When selenium-site antimony (next to 3 Mo) in MoS2Se2Ta (R3m, rhombohedral) (1 in 8) is calculated with MACE-MPA-0 (machine-learned potential) (remark: doubtful: it includes the strain energy of another functional's geometry), the ΔE_sub is 1.5 eV. We ran rev-vdW-DF2 on Te substituting for Se (site 3 of 4) in NbMo3Se8 (Pmm2) (1 in 16) and found that its ΔE_sub is 0.6 eV. When gallium-site silicon (site 1 of 2) in AlAs3Ga2 (P3m1, trigonal) (1 in 8) is calculated with PBE, the ΔE_sub is 1.3 eV. When O substituting for N (site 3 of 3) in Sc4AlN5 (R-3m) (1 in 20) is calculated with SevenNet-0 (machine-learned potential), the ΔE_sub is -3.1 eV.